Calculated properties

cubic Tl₆CdI₂Br₆ (space group Fm3̄m); r2SCAN+rVV10; field gradient Vzz (Tl) 10.3 ×10²¹ V/m²; field gradient's asymmetry (Tl) 0.94; field gradient Vzz (Cd) 0.00 ×10²¹ V/m²; field gradient Vzz (I) 0.00 ×10²¹ V/m²; field gradient Vzz (Br) 8.43 ×10²¹ V/m²; field gradient's asymmetry (Br) 0.00